Computed values

Calculations on CaNbO3(100) (Pnma) (5.6 Å film) with DFT (PBEsol) yield a work function φ of 2.88 eV.

With HSE03, we obtain for Nb2V2C3(001) (C2/m) (10.0 Å film) a work function φ of 3.65 eV.